DFT results

According to GGA-PBEsol, a neutral Li-site vacancy (VLi) in Fe1 Li1 P1 in P4/nmm (24-atom host supercell) has an average outward displacement of the defect's nearest neighbors of -0.006 Å and a max. displacement of host atoms of 0.050 Å.
According to GGA-PBEsol, a neutral As-site vacancy (VAs) (next to 1 Ga and 3 In) in ordered In0.75Ga0.25P0.5As0.5 in Pm (32-atom host supercell) has an average outward displacement of the defect's nearest neighbors of -0.180 Å and a max. displacement of host atoms of 0.741 Å.
According to GGA-PBEsol, neutral As on the Te site (AsTe) in As1 La1 Te1 in Pnma (24-atom host supercell) has an average outward displacement of the defect's nearest neighbors of -0.084 Å and a max. displacement of host atoms of 0.130 Å.
At the GGA-PBEsol level, a neutral W-site vacancy (VW) in O6 Re1 W1 in P4/mmm (32-atom host supercell) shows an average outward displacement of the defect's nearest neighbors of 0.063 Å and a max. displacement of host atoms of 0.095 Å.
According to GGA-PBE, a neutral Si-on-Ge antisite (site 3 of 5) in SiGe in Cm (30-atom cell) has an average outward displacement of the defect's nearest neighbors of -0.044 Å and a max. displacement of host atoms of 0.047 Å.
According to PBE+D3(BJ), a neutral Pt vacancy (site 2 of 4) in Pt4S3Se5 in P3m1 (36-atom cell) has an average outward displacement of the defect's nearest neighbors of 0.095 Å and a max. displacement of host atoms of 0.206 Å.
At the GGA-PBEsol level, a neutral Al vacancy in zinc-blende AlAs in F-43m (32-atom cell) shows an average outward displacement of the defect's nearest neighbors of -0.173 Å and a max. displacement of host atoms of 0.173 Å.
At the PBE+D3(BJ) level, a neutral S vacancy in SnPtSSe3 in P3m1 (24-atom cell) shows an average outward displacement of the defect's nearest neighbors of -0.009 Å and a max. displacement of host atoms of 0.715 Å.
According to GGA-PBEsol, a neutral Ti-site vacancy (VTi) in ordered SrHf0.5Ti0.5O3 in I4/m (40-atom host supercell) has an average outward displacement of the defect's nearest neighbors of 0.083 Å and a max. displacement of host atoms of 0.153 Å.
According to PBE+D3(BJ), a neutral N vacancy (site 2 of 2) in Hf2N2ClBr in R3m (24-atom cell) has an average outward displacement of the defect's nearest neighbors of 0.011 Å and a max. displacement of host atoms of 0.089 Å.
According to GGA-PBE, a neutral Hf-site vacancy (VHf) in Cr1 Hf1 N3 Ti1 in Imm2 (30-atom host supercell) has an average outward displacement of the defect's nearest neighbors of 0.062 Å and a max. displacement of host atoms of 0.244 Å.
According to PBE+D3(BJ), a neutral Te-site vacancy (VTe) in zirconium(IV) telluride in P-3m1 (biaxial ε_∥ = -0.75% on (0001), 27 atoms/cell) has an average outward displacement of the defect's nearest neighbors of 0.245 Å and a max. displacement of host atoms of 0.249 Å.
At the GGA-PBE level, a neutral Ga vacancy (site 1 of 2) in ScGa2AlO6 in R3 (40-atom cell) shows an average outward displacement of the defect's nearest neighbors of 0.190 Å and a max. displacement of host atoms of 0.405 Å.
At the PBE+D3(BJ) level, a neutral Sn-site vacancy (VSn) (next to 3 S and 3 Te) in ordered SnSSe0.5Te0.5 in P3m1 (24-atom host supercell) shows an average outward displacement of the defect's nearest neighbors of -0.188 Å and a max. displacement of host atoms of 0.869 Å.
According to r²SCAN, a neutral Se-site vacancy (VSe) in rock-salt magnesium selenide (32-atom host supercell) has an average outward displacement of the defect's nearest neighbors of -0.093 Å and a max. displacement of host atoms of 0.156 Å.
According to GGA-PBE, neutral Y on the Ga site (YGa) in Ga1 N4 Sc2 Y1 in R3m (32-atom host supercell) has an average outward displacement of the defect's nearest neighbors of 0.091 Å and a max. displacement of host atoms of 0.111 Å.